Computed values

r2SCAN+rVV10 gives a top Ni atom (originally bonded to 5 F) carrying 1 CH3 (the surface has 1 F fewer) on (110) NiF₂ surface (A = 1.20 nm² per surface cell) a Bader charge of the Ni atom of 1.33 e, a total Bader charge of the ligands of -0.38 e, an outward displacement of the Ni atom of 0.03 Å, a length of the Ni atom's shortest bond to the surface of 1.96 Å and a number of the Ni atom's remaining bonds to the surface of 4.
r2SCAN+rVV10 gives a top Ni atom (originally bonded to 5 Cl) carrying 1 hfac (the surface has 1 Cl fewer) on (10-14) NiCl₂ surface (A = 1.44 nm² per surface cell) a Bader charge of the Ni atom of 1.21 e, a total Bader charge of the ligands of -0.72 e, an outward displacement of the Ni atom of 0.36 Å, a length of the Ni atom's shortest bond to the surface of 2.36 Å and a number of the Ni atom's remaining bonds to the surface of 4.
r²SCAN predicts that nickel at the aluminum position in ScAl₇N₈ (space group Cm) (ordered-alloy cell, site 2a, N coordination number 4, mean interatomic distance to these N atoms 1.91 Å) has a Bader charge of the Ni atom (defect charge 0) of 1.18 e, a Bader charge of the Ni atom (defect charge -1) of 1.01 e, a Bader charge of the Ni atom (defect charge -2) of 0.57 e and a Bader charge of the Ni atom (defect charge -3) of -0.01 e.